Simulation summary

We ran r²SCAN on Sr6IrAg in P-31c and found that its total magnetic moment per atom is 0.03 Bohr magnetons per atom.

We ran r²SCAN+rVV10 on CoRhSe4 in P2/m and found that its total magnetic moment per atom is 0.00 Bohr magnetons per atom.

When Ba2Cu2AlF12 in P-1 is calculated with r²SCAN, the total magnetic moment per atom is 0.00 Bohr magnetons per atom.

We ran r²SCAN on Li3SrMnN3 in R-3, #148 and found that its total magnetic moment per atom is 0.00 Bohr magnetons per atom.

When NaNiUS3 in Cmcm is calculated with r²SCAN, the total magnetic moment per atom is 0.17 Bohr magnetons per atom.

When Ti2Fe2Zn in Immm is calculated with r²SCAN, the total magnetic moment per atom is 0.31 Bohr magnetons per atom.

When Na2CeAcS4 in P2/m, #10 is calculated with r²SCAN+rVV10, the total magnetic moment per atom is 0.12 Bohr magnetons per atom.

We ran r²SCAN+rVV10 on NaTlReBr6 in P-31c, #163 and found that its total magnetic moment per atom is 0.00 Bohr magnetons per atom.

We ran r²SCAN+U on MgFeSnO4 in Imma, #74 and found that its total magnetic moment per atom is 0.00 Bohr magnetons per atom.

We ran r²SCAN on Cr2FeCo9 in P4/mmm and found that its total magnetic moment per atom is 0.86 Bohr magnetons per atom.

We ran r²SCAN on Fr5AmO6 in C2/m, #12 and found that its total magnetic moment per atom is 0.17 Bohr magnetons per atom.

When K2NaMoO4 in I-4 is calculated with r²SCAN+U, the total magnetic moment per atom is 0.00 Bohr magnetons per atom.